Computed values

r2SCAN+rVV10 gives Ca/Ta co-doped tetragonal Hf0.5Zr0.5O2 (P42/nmc) with 6.25% Ca and 12.5% Ta on the cation sites (σ = 0, single SQS configuration, Hf13Zr13Ta4Ca2O64) (remark: not checked against measurements; the tetragonal cell is distorted, and is tetragonal only on average) a calculated bandgap (counting any defect levels) of 4.36 eV.
rev-vdW-DF2 predicts that the surface reaction CH3NH2* → CH2NH2* + H* over θ-CuAl2(101) (Al/Cu termination) (remark: not checked against measurements) has a reaction energy with each species adsorbed separately of 0.33 eV.
LAK on r2SCAN geometries gives an H atom (neighbours Ga at 1.55 Å (which has 3 O), Zn at 1.98 Å (4 O); nearest O at 2.41 and 2.62 Å) at an O vacancy with one H 2.1 Å away (charge 0; as H on metal; the missing O was bonded to 2 In, 1 Ga and 1 Zn; the metals nearest to the vacant site are In at 1.7 Å, In at 1.8 Å, Ga at 2.5 Å, Zn at 2.6 Å and Zn at 3.2 Å) in a-InGaZnO (In:Ga:Zn = 2:1:3) (remark: a learned potential made the glass; this form is never the stable one in HSE06) a s-channel spin population in the atom's projector augmented-wave sphere of 0.009 electrons.
r2SCAN+rVV10 gives the band of the Ga-O stretch of OH bonded to Ga (the higher in wavenumber of 2 such; one mode per cell) at the reacting site before the step O-H* + AlMe3 → O-AlMe2* + CH4 on a-InGaZnO4 (6.9 OH/nm²) (cell area 1.2 nm²) (remark: not checked against measurements; one small patch, and a learned potential made the glass) an out-of-plane IR intensity per cell of 25 km/mol.
PBEsol ΔSCF on r2SCAN+rVV10 geometries gives a Si atom (in Cl4Si2; bonded to 3 Cl and Si) of the adsorbed product of the step O-H* + O-Si(SiCl3)Cl2* → (O)2Si(SiCl3)Cl* + HCl (earlier: Si2Cl6 binds at O-H and loses Cl as HCl; SiCl3 = trichlorosilyl) on hydroxylated α-Al2O3(0001) (15.3 bridging OH/nm²) (surface coverage 0.73 nm⁻²) (remark: not checked against measurements; the product may have lower forms) a ΔBE(Si 2p3/2) vs. Si bonded to 3 Cl and Si in Si2Cl6(g) of -2.15 eV.
HSE06 ΔSCF on r2SCAN+rVV10 geometries gives an N atom (in NH2; bonded to 2 H, and to 2 Zn of the surface) of the adsorbed product of the step OH* + NH3 → NH2* + H2O on (0001) face of wurtzite-structure ZnO after hydroxylation, carrying 5.6 OH bridges per nm² (surface coverage 0.92 nm⁻²) (remark: the slab has an unscreened polarization field; the slab's own field lowers the top's lines by roughly 0.2 eV against the substrate's; the product may have lower forms) a N 1s core ionization energy (relative to the vacuum level of the surface with no adsorbate, calibrated using one experimental peak) of 401.28 eV.
rev-vdW-DF2 predicts that an ordered monolayer of the carboxylic acid C13H26O2 (R-COOH → RCOO* + ½ H2, R = dodecyl) on uncoated θ-TaN(0001) whose outermost layer is Ta (surface density 4.48 molecules per nm², 1 in each cell) (remark: not checked against measurements; the uncoated surface has a lower, rebuilt form; a carboxylate has bent over, and binds through its carbon too) has an energy of reaction per attached molecule starting from the unfunctionalised substrate and the gas (negative if downhill) of -4.06 eV and an area-normalized reaction energy with respect to the uncoated substrate and the vapor (negative values favorable) of -18.2 eV/nm².
r2SCAN+rVV10 predicts that a free-standing (101) film of 6 cation layers cut from tetragonal (P42/nmc) ZrO2 (indexed on a 3.6 × 3.6 × 5.2 Å cell, bare, doped with 1 Ca for Zr and 1 O vacancy per 45 Å² cell, dopants in the middle layers) (remark: not checked against measurements; the doped film is only metastable) has a mean change on doping in the bond vectors of cation layer 1, counted from the surface, mean of both faces of 0.22 Å, a mean change on doping in the bond vectors of cation layer 2, counted from the surface, mean of both faces of 0.29 Å and a mean change on doping in the bond vectors of cation layer 3, counted from the surface, mean of both faces of 0.26 Å.
hybrid DFT (HSE06) predicts that the V_N-Ge_Al complex in wurtzite AlN in P6_3mc, hexagonal (charge -1, spin 1/2, about Cs symmetry, nucleus: Al with 3 N at 1.92 to 1.96 Å, 2.77 Å from the atom with the most spin, mean of 2 alike) (remark: this charge is never the stable one; the isotropic part lacks core polarization) has a smallest-magnitude principal component of A(²⁷Al) of 290 MHz, a principal ²⁷Al hyperfine coupling of second-largest magnitude of 298 MHz and a principal ²⁷Al hyperfine coupling of largest magnitude of 348 MHz.
hybrid DFT (HSE06) predicts that the In_Si-Ga_Si complex in diamond cubic Si (net magnetization 0 μB (q = 0), 1 μB (q = -1)) (remark: such energies were too low in their lab check) has a vertical emission energy for radiative electron capture at charge state 0 of 0.23 eV, a vertical optical transition energy for electron ionization at q = -1 of 0.67 eV, an E_em^vert (h⁺ capture, initial q = -1) of 0.47 eV and a vertical excitation energy from the VBM to the defect level, initial charge state 0 of 0.91 eV.
ωB97X-D3(BJ) gives the gas-phase ligand exchange TaBr5 + GeH4 → TaHBr4 + GeH3Br a r(Ta–Br) of the reacting bond in the first reactant of 2.46 Å, a Ta–Br Mayer bond order in the first reactant (reacting bond) of 1.15, a Hirshfeld charge q_Ta in reactant 1 of 0.48 e, a R_Ge–H (reacting bond in reactant 2) of 1.53 Å, a Mayer bond order of the reacting Ge-H bond in the second reactant of 0.96 and a q(Ge) (Hirshfeld, second reactant) of 0.24 e.
optB86b-vdW gives a bilayer of GaSe-type Ga2SSe (S-Ga-Ga-Se from the bottom) on HfS2 in AbC AccA stacking (stacking order: bottom → top, anions: uppercase, in-plane lattices: strained to match) (remark: not checked against measurements) a VB edge position relative to E_vac on the upper side of -5.988 eV and a conduction band edge E_c relative to the vacuum level on the upper side of -5.012 eV.
DFT (r2SCAN) gives an O atom (bonded to 3 Ga at 1.81 to 2.05 Å) (the lower in coupling of 2 such) in amorphous Ga2O3 (defect-free, quenched sample 8) (remark: such values missed their lab check; a learned potential made the glass) a ¹⁷O NMR quadrupolar coupling parameter C_Q of 4.92 MHz and an asymmetry parameter of the nuclear quadrupole interaction of 0.79.
HSE06-D3(BJ)//r2SCAN+rVV10 predicts that the reaction O-AlCl(OH)* + H2O → O-Al(OH)2* + HCl (co-reactant's ligand exchange; following O-H* + AlCl3 → O-AlCl2* + HCl and then O-AlCl2* + H2O → O-AlCl(OH)* + HCl; the grafted Al is bonded to one O and one OH of the surface) on (101) face of α-cristobalite (SiO2) bearing 4.9 single silanols (≡Si–OH) per square nanometre (1.63 nm² supercell) (remark: not checked against measurements) has an E_ads before reaction (negative = bound) of -0.93 eV, a final-state energy with the by-product desorbed, referenced to the isolated reactants of 0.42 eV, a relative energy of the adsorbed product state before desorption (separated reactants = 0) of -0.14 eV and an E_des of the gas-phase product of 0.56 eV.
rev-vdW-DF2 predicts that the reaction Si2H6* → SiH3SiH2* + H* on Mo(321) precovered with 6.3 I per nm² (1.11 nm² cell) (remark: this method missed its lab check on clean surfaces' barriers; the layer rearranges into a higher form than its reference, and a lower one may exist; an adsorbate has partly split; the saddle is mainly another motion than the bond's breaking) has a reverse reaction barrier with respect to separately adsorbed products of 0.96 eV.
r2SCAN-D4//ωB97X-D3(BJ) gives the gas-phase dissociative electron attachment e⁻ + TaCl4(Me-amd) → TaCl3(Me-amd) + Cl⁻ (Me-amd: N,N'-dimethylacetamidinato) (remark: not checked against measurements) a thermodynamic threshold (T = 0 K) of 0.49 eV.